{"compound": "Ca2Pt4Al3Sn", "space_group": "P-4m2", "method": "DFT-r2SCAN", "imaginary part of the dielectric constant due to interband transitions at 3 eV": 6.6, "imaginary part of the dielectric constant due to interband transitions at 5 eV": 6.3}
{"compound": "BaPt2BiSb", "space_group": "P21/m", "method": "r2SCAN+rVV10", "imaginary part of the dielectric constant due to interband transitions at 3 eV": 9.7, "imaginary part of the dielectric constant due to interband transitions at 5 eV": 8.2}
{"compound": "TiNi4Ga", "space_group": "C2/m", "method": "DFT-r2SCAN", "imaginary part of the dielectric constant due to interband transitions at 0.5 eV": 70, "imaginary part of the dielectric constant due to interband transitions at 0.75 eV": 56, "imaginary part of the dielectric constant due to interband transitions at 1 eV": 37, "imaginary part of the dielectric constant due to interband transitions at 1.25 eV": 31, "imaginary part of the dielectric constant due to interband transitions at 1.5 eV": 23, "imaginary part of the dielectric constant due to interband transitions at 2 eV": 22}
{"compound": "Ba9Ge3N2", "space_group": "P-3m1", "method": "DFT-r2SCAN", "imaginary part of the dielectric constant due to interband transitions at 0.5 eV": 12, "imaginary part of the dielectric constant due to interband transitions at 0.75 eV": 12, "imaginary part of the dielectric constant due to interband transitions at 1 eV": 12, "imaginary part of the dielectric constant due to interband transitions at 1.25 eV": 11, "imaginary part of the dielectric constant due to interband transitions at 1.5 eV": 11, "imaginary part of the dielectric constant due to interband transitions at 2 eV": 14}
{"compound": "Sr3Pt2Sn4", "space_group": "C2/m", "method": "DFT-r2SCAN", "imaginary part of the dielectric constant due to interband transitions at 3 eV": 13, "imaginary part of the dielectric constant due to interband transitions at 5 eV": 5.8}
{"compound": "Sr2TaNbO6", "space_group": "Fm-3m", "method": "DFT-r2SCAN", "imaginary part of the dielectric constant due to interband transitions at 0.5 eV": 0.87, "imaginary part of the dielectric constant due to interband transitions at 0.75 eV": 0.24, "imaginary part of the dielectric constant due to interband transitions at 1 eV": 0.09, "imaginary part of the dielectric constant due to interband transitions at 1.25 eV": 0.04, "imaginary part of the dielectric constant due to interband transitions at 1.5 eV": 0.02, "imaginary part of the dielectric constant due to interband transitions at 2 eV": 0.49}
{"compound": "LaGa2Bi", "space_group": "P4/mmm", "method": "r2SCAN+rVV10", "imaginary part of the dielectric constant due to interband transitions at 3 eV": 12, "imaginary part of the dielectric constant due to interband transitions at 5 eV": 6.7}
{"compound": "BaPd2Sn5", "space_group": "Immm", "method": "DFT-r2SCAN", "imaginary part of the dielectric constant due to interband transitions at 3 eV": 10, "imaginary part of the dielectric constant due to interband transitions at 5 eV": 6.1}